In experiments on Ti (P63/mmc), the mean surface energy is 1.7 J/m². cubic titanium(111) surface in Fm-3m (14.2 Å thick) was studied in PET-OMat-S (machine-learned potential), where its surface energy σ equals 1.6 J/m2.